First-principles data

Calculations on Hf3RuPd2 (P4/mmm) with r²SCAN yield a formation enthalpy of -0.7 eV atom⁻¹.
With HSE, we obtain for Mo3Ge2Si4 (I4/mmm) (remark: doubtful: it includes the strain energy of another functional's geometry) a formation enthalpy of -0.4 eV atom⁻¹.
Calculations on a sheet of Mo2SSe2Te (C2/m) (1 layer) with PET-MAD-S 1.6+D3(BJ) (machine-learned potential) yield a formation enthalpy of -0.6 eV atom⁻¹.
With HSE, we obtain for ZrPt5Zn4 (P4/mmm, No. 123) (remark: doubtful: it includes the strain energy of another functional's geometry) a formation enthalpy of -0.8 eV atom⁻¹.
With DFT-LDA, we obtain for MnS5F (P1) (remark: doubtful: it includes the strain energy of another functional's geometry) a formation enthalpy of -0.5 eV atom⁻¹.
With SevenNet-l3i5 (machine-learned potential), we obtain for Co2NiAl4 (R3m, No. 160) a formation enthalpy of -0.3 eV atom⁻¹.
Calculations on Co5Te6 (R-3, No. 148) with GGA-PBEsol yield a formation enthalpy of -0.2 eV atom⁻¹.
Calculations on Cu2InGa3Te8 (F222) with MACE-MPA-0 (machine-learned potential) yield a formation enthalpy of -0.3 eV atom⁻¹.
Calculations on BaAl2S2Se2 (Cccm, No. 66) with WC (remark: doubtful: it includes the strain energy of another functional's geometry) yield a formation enthalpy of -1.4 eV atom⁻¹.
Calculations on Ti3VC2P2 (P3m1, No. 156) with HSE (remark: doubtful: it includes the strain energy of another functional's geometry) yield a formation enthalpy of -1.1 eV atom⁻¹.
With GGA-PBEsol, we obtain for InAlGa2P2Sb2 (P1, No. 1) a formation enthalpy of -0.2 eV atom⁻¹.
With HSE, we obtain for NaLiMnBr2Cl2 (Pm) a formation enthalpy of -1.7 eV atom⁻¹.